Simulation summary

1. the reaction SiH3Cl* → SiH3* + Cl* on Si-terminated PtSi(011) (axes b < a < c) precovered with 3.8 CH3 per nm², 1.58 nm² cell: rev-vdW-DF2 (remark: not checked against measurements) energy of reaction with all species adsorbed separately -1.39 eV
2. Mo(PF3)6 adsorbed on Si-terminated tetragonal MoSi2(112): detailed balance with unit sticking on r²SCAN+rVV10//rev-vdW-DF2 (remark: the same calculation in rev-vdW-DF2 missed its lab check on binding energies) desorption rate constant at 200 °C, log10(k/s⁻¹) 11.6, desorption rate constant at 300 °C, log10(k/s⁻¹) 12.5, desorption rate constant at 400 °C, log10(k/s⁻¹) 13.2
3. monoclinic HfO2 (P21/c), Al on Hf's site next to interstitial Cu, charge +1, spin 1/2, about C1 symmetry, nucleus: Hf with 7 O at 2.04 to 2.22 Å, 3.88 Å from the atom with the most spin: DD-PBE0 on HSE06 geometries (remark: hardly checked against measurements for such a metal; the isotropic part lacks core polarization) A_iso(¹⁷⁷Hf) 3.12 MHz, ¹⁷⁷Hf dipolar HFC A_dip (A∥ = A_iso + 2A_dip) 0.76 MHz
4. reactant complex of the gas-phase ligand exchange MoO2(acac)2 + Zn(C2H5)2 → MoO2(C2H5)(acac) + Zn(C2H5)(acac), singlet; acac: acetylacetonate: ωB97X-D3(BJ) Zn-O bond distance (bond that forms during the reaction) 2.58 Å, zinc-oxygen bond order from Mayer analysis for the bond that the reaction forms 0.00
5. Al8SbAs7 (F-43m), interstitial W, an ordered alloy: G0W0@r²SCAN + r²SCAN relaxation energies (remark: a lower state may be missing; spin-orbit coupling matters here, and is left out; less sure for a partly filled d or f shell; not converged with the cell's size; not checked against measurements) transition level ε(+/0) measured from the VBM 1.15 eV
6. the gas-phase dissociation MgCp(OSiMe3)⁺ (rearranged) → Mg(OSiMe3) + Cp⁺: ωB97M-V//ωB97X-D3(BJ) (remark: not checked against measurements) energy change on dissociation at 0 K 3.37 eV
7. (101) surface of α-cristobalite SiO2 with 4.9 Q³ silanols per nm², reaction O-WF5* + H2Se → O-WF4(SeH)* + HF (co-reactant's ligand exchange; following O-H* + WF6 → O-WF5* + HF; the grafted W is bonded to one O of the surface), computational cell spanning 1.63 nm^2: transition-state theory on HSE06-D3(BJ)//r²SCAN+rVV10 with a ωB97M-V cluster correction (remark: r2SCAN+rVV10 missed its lab check on barriers; a higher saddle may lie on the way) log10 of the barrier-crossing rate in s⁻¹ per vacant site from the gas phase at 100 °C and 1 Torr -10.5, log10 of the barrier-crossing rate in s⁻¹ per vacant site from the gas phase at 200 °C and 1 Torr -8.4, log10 of the barrier-crossing rate in s⁻¹ per vacant site from the gas phase at 300 °C and 1 Torr -6.9, log10 of the barrier-crossing rate in s⁻¹ per vacant site from the gas phase at 400 °C and 1 Torr -5.9, log_10 k(100 °C) for barrier crossing by the adsorbed reactant (k in s⁻¹) -5.6, log_10 k(200 °C) for barrier crossing by the adsorbed reactant (k in s⁻¹) -2.4
8. Cu2Al3 (P-3m1, no. 164), randomly distributed Cu_Al substitutional defects, defect-to-lattice-site ratio 6.0:100, corresponding to 10% of the aluminum positions: r²SCAN on PBEsol geometries density of states at the Fermi level 0.23 states/(eV atom)
9. amorphous Ga-Zn-O with Ga:Zn = 1:5, Zn atom (bonded to 4 O; 3.99 Å from the defect) at an O vacancy (charge +2; the missing O was bonded to 1 Ga and 3 Zn; nearest metals Zn at 2.3 Å, Zn at 2.4 Å, Zn at 2.5 Å, Ga at 3.1 Å and Zn at 3.4 Å): r2SCAN (remark: not checked against measurements; a learned potential made the glass; includes a lasting rearrangement of the glass; without the cell's charged background, about 0.2 eV higher per unit of positive charge; with the core hole its sign may differ) Zn 1s binding energy shift in the initial-state approximation, relative to the Zn mean in the pristine film -0.51 eV, Zn 1s BE shift (initial state only, same atom, defective minus pristine) 0.12 eV
10. amorphous In-Zn-O with In:Zn = 1:1, O atom (bonded to 3 In and 1 Zn; 2.86 Å from the defect) at interstitial H (charge +1; as a hydroxyl; nearest metals Zn at 2.5 Å, In at 2.6 Å, In at 2.6 Å, In at 2.7 Å and In at 3.1 Å): r2SCAN (remark: not checked against measurements; a learned potential made the glass; includes a lasting rearrangement of the glass; without the cell's charged background, about 0.2 eV higher per unit of positive charge; with the core hole its sign may differ) O 1s binding energy shift in the initial-state approximation, relative to the O mean in the pristine film 0.18 eV, O 1s BE shift (initial state only, same atom, defective minus pristine) -0.11 eV
11. gas-phase dissociative ionization e⁻ + LaCp2(SiH3) → LaCp2 + SiH3⁺ + 2 e⁻: PBE0-D3(BJ)//ωB97X-D3(BJ) (remark: not checked against measurements) thermodynamic energy threshold E_thr at 0 K 10.76 eV
12. the aqueous cleavage of the Si-O bond of Si(OH)3-OSi(CH3)3 (a cluster model of a silylated oxide or low-k film) by acid hydrolysis with H3O⁺, 3 further explicit waters, etchant at 1 mol/L, associative path: ωB97M-V/C-PCM//B3LYP-D4 (remark: this method missed its lab check; probably too high, as the hydronium must stay beside the bond) ΔG‡ at 25 °C (maximum rise in G from the reactants or any prior minimum) 89.6 kJ mol⁻¹, per-bond log10 TST rate (rate in s⁻¹) for 1 M etchant at T = 25 °C -2.9
13. gaseous V(NHMe)4, name: tetrakis(methylamido)vanadium: ωB97M-V//ωB97X-D3(BJ) (remark: not checked against measurements; far from the other functionals) vertical detachment energy (VDE) of the anion 1.27 eV
14. phosphosilicate glass with one P to eight Si (modelled as Si32P4O74), reaction Si-O + CH3OH → Si-OCH3 + H-O of one molecule with one Si-O bond, at one 1.61 Å bond picked as typical, with the attacked Si bonded to 4 O, and the leaving O to 2 Si at an angle of 132° to the bond: rev-vdW-DF2 on r²SCAN+rVV10 geometries (remark: not checked against measurements; the glass is a bond-switching model) energy of the molecular precursor state relative to the gas-phase molecule plus the empty glass -0.52 eV
15. amorphous In-Zn-O with In:Zn = 1:5, Zn atom (bonded to 4 O; 2.72 Å from the defect) at an O vacancy holding two H (charge +2; as one H on metal and a hydroxyl; the missing O was bonded to 4 Zn; nearest metals Zn at 1.9 Å, Zn at 2.0 Å, Zn at 2.2 Å, Zn at 2.4 Å and Zn at 2.7 Å): LAK on r²SCAN geometries (remark: such values missed their lab check; a learned potential made the glass) electric quadrupole interaction constant C_Q(⁶⁷Zn) 9.7 MHz
16. aqueous conversion of [Sc(H2PO4)2(H2O)4]⁺ (octahedral, singlet, ligand bound by 2 phosphoryl O, protonated at phosphoryl O ×4) to [Sc(H2PO4)2(H2O)5]⁺ (capped trigonal prismatic, singlet, ligand bound by 2 phosphoryl O, protonated at phosphoryl O ×4), balanced by liquid water; ligand, in any protonation state: phosphate: ωB97M-V/SMD//B3LYP-D4 with no outer waters (remark: not checked against measurements) standard Gibbs free energy change at 25 °C 7.3 kJ mol⁻¹